[r2SCAN+rVV10] TaPdTe4 in Cm: electronic DOS in a window of about ±0.2 eV centered on the Fermi energy = 0.536 states/eV per atom
[PBEsol] WIrCoCu in F-43m, at 6 GPa: a-axis length = 5.891 angstrom, volumetric mass density = 16.20 g/cm^3, avg. NN distance r_NN = 2.551 angstrom, minimum distance from Ir to its nearest neighbors = 2.551 angstrom, maximum distance from Ir to its first-shell neighbors = 2.551 angstrom, relative change in volume ΔV/V_0 = -1.997 %
[r2SCAN+D3(BJ)] Hf2S2SeTe in Cm: a-axis length = 14.00 angstrom, cell parameter along the b axis = 3.740 angstrom, lattice parameter c = 6.449 angstrom, volumetric mass density = 6.824 g/cm^3, avg. NN distance r_NN = 2.606 angstrom, β (conventional cell) = 115.2 deg
[optB88-vdW] CB4Cl6O in R3m, external pressure of 1 GPa (remark: doubtful): hole eff. mass (directional harmonic avg.) = 6.219 m₀
[PBEsol] BaCuCrF6 in C2: largest local spin magnetic moment μ_spin = 2.728 μB, median photon energy of the optical transitions = 7.853 eV
[PBEsol] YMnPdP2 in I-4m2, fixed YMnNiP2 cell: electronic DOS in a window of about ±0.2 eV centered on the Fermi energy = 0.522 states/eV per atom
[LDA] Ni3Cd in I4/mmm (remark: doubtful: it includes the strain energy of another functional's geometry): formation enthalpy = 0.11 eV/atom
[AM05] RbCaSbBr6 in P-31c: cell volume per atom = 39.7 Å³/atom
[PBEsol] Sc2PSe in Pmmn: formation enthalpy = -1.70 eV/atom
[r²SCAN] Cs2MgPbP2 in P-4m2, fixed Cs2MgCdP2 cell: theoretical energy band gap = 0.00 eV
[LDA] C10H5Cl2NO2 in P-1, external pressure of 3 GPa: hole eff. mass (directional harmonic avg.) = 4.216 m₀
[PET-OMAD-S (machine-learned potential)] HfZr3Ti3Tl in P3m1: cell volume per atom = 20.0 Å³/atom
[PET-OMat-S (machine-learned potential)] Zr2Co2Li in Immm, under uniaxial strain of -3% in the [010] direction: strain energy = 4.780 meV/atom, uniaxial stress σ (positive in tension) = -3.317 GPa
[WC] L12 Cu3Al: electronic DOS in a window of about ±0.2 eV centered on the Fermi energy = 0.297 states/eV per atom, Fermi velocity averaged over the Fermi surface = 10.57 10⁵ m/s
[r²SCAN] MoInO2 in R-3m: formation enthalpy = -1.41 eV/atom
[MACE-MPA-0 (machine-learned potential)] YLiO2 in P63/mmc: formation enthalpy = -2.97 eV/atom
[r²SCAN] MgZn4O5 in Immm: formation enthalpy = -1.86 eV/atom
[HSE06+D3(BJ)] NbS2 in R-3m, under uniaxial strain of +4.5% in the [1-100] direction: theoretical energy band gap = 0.00 eV; vs experimental value: unstrained NbS2 (phase not stated): band gap = 0 eV (a metal, no gap)
[PBEsol] KScIn2Br6 in R3, R3 ordering, 70% unlike pairs: cell volume per atom = 34.6 Å³/atom
[MS-PBEl] U2CoS5 in C2/c, (001) biaxial strain, ε = +4.5%: net spin moment = 0.62 μB per atom
[LAK] Ru2NiAl2 in I4mm, -1.2% uniaxial strain along [001]: electronic DOS in a window of about ±0.2 eV centered on the Fermi energy = 0.923 states/eV per atom
[r²SCAN] Mg4RhPd2Ag in R-3m, +2% biaxial strain in the (0001) plane: strain along the (0001) plane normal = -1.093 %
[r2SCAN+rVV10] SnAs4Se7 in P-3m1, +2.4% uniaxial strain along [11-20], other dimensions held: strain energy = 4.275 meV/atom, uniaxial stress σ (positive in tension) = 2.428 GPa
[HSE12] Rb2PbTe2 in Ibam: theoretical direct band gap = 2.155 eV